| crystal | symmetry | system | theory | remark | net spin on all the Hf atoms [electrons] | net spin on all the N atoms [electrons] | net spin on all the O atoms [electrons] | net spin on all the Si atoms [electrons] |
|---|---|---|---|---|---|---|---|---|
| hafnium oxide (HfO2) | Pca21 | substitutional Si on the Hf site next to substitutional N on the O site, charge 0, spin 1/2, on the O site with 3 Hf at a mean 2.10 Å, about C1 symmetry | HSE06 | this charge is never the stable one; the electron may be partly the host's own | -0.01 | 0.85 | 0.17 | -0.01 |